Simulation summary

Crystal & Symmetry & Case & Method & Remark & Result & experiment \\
\hline
BiTaO4 & Pnc2 & Ga substituting for Bi, 1 in 4 & HISS & - & calculated widest gap in the density of states around E$_{F}$ 4.926 eV; calculated energy gap between occupied and unoccupied states 4.926 eV & undoped BiTaO4 (phase not stated): band gap 2.7 eV \\
BaIr2GaSn & P4/nmm & (100) surface, 8.9 Å film & r2SCAN+SOC & doubtful: it includes the strain energy of another functional's geometry & surface energy 0.98 J/m^2 & - \\
Nb$_{2}$Cu & I4/mcm, no. 140 & (100)-oriented surface, slab thickness = 12.5 Å & DFT-HSE06 & - & calculated VBM–CBM gap 0.00 eV & - \\
ordered Sn$_{0.5}$Ge$_{0.5}$ & P-1, no. 2 & Al$_{\mathrm{Sn}}$ defect (site 2 of 3), 1 of 12 replaced & rev-vdW-DF2 & doubtful: it includes the strain energy of another functional's geometry & ΔE$_{sub}$ 0.05 eV & - \\
CdAt$_{2}$ & P-3m1, no. 164 & two-dimensional crystal, 3-layer stack & DFT-PBEsol & - & valence band maximum below the vacuum level 5.75 eV & - \\
Mn$_{4}$Co$_{3}$ & R-3, no. 148 & Mg$_{\mathrm{Mn}}$ defect (next to 6 Co and 2 Mn), 1 of 16 replaced & DFT-r2SCAN & - & ΔE$_{sub}$ 0.90 eV & - \\
Pt3TeS2Se3 & P3m1 & neutral S vacancy (site 1 of 2), 36-atom cell, from the pure elements & HSE06+D3(BJ) & doubtful: it includes the strain energy of another functional's geometry & formation energy 2.78 eV & - \\
ZrTi2InB & P2/m & Hf substituting for Zr, 1 in 6 & DFT-PBEsol & - & ΔE$_{sub}$ 0.04 eV & - \\
Y$_{5}$Ge$_{3}$O & P6$_{3}$/mcm, no. 193 & N$_{\mathrm{O}}$ defect, 1 of 4 replaced & WC & - & density of states within about 0.4 eV of the Fermi energy 0.366 states/eV per atom & - \\
Ta$_{3}$Mo$_{8}$ & C2/m, no. 12 & Hf$_{\mathrm{Ta}}$ defect (site 2 of 2), 1 of 9 replaced & DFT-r2SCAN & - & length of lattice vector a 13.19 angstrom; unit-cell parameter b 4.507 angstrom; cell length c 6.966 angstrom; ⟨d$_{NN}$⟩ (dopant site, 8-fold coordination) 2.812 angstrom; relative variation of the volume per atom 0.442 % & - \\
BaAg$_{2}$GeS$_{4}$ & I222, no. 23 & - & HISS & - & calculated minimum direct band gap 2.351 eV & - \\
Pd$_{8}$AgZn$_{2}$ & Immm, no. 71 & (001)-oriented surface, slab thickness = 11.9 Å & DFT-PBEsol & - & density of states within about 0.2 eV of the Fermi energy 0.995 states/eV per atom & - \\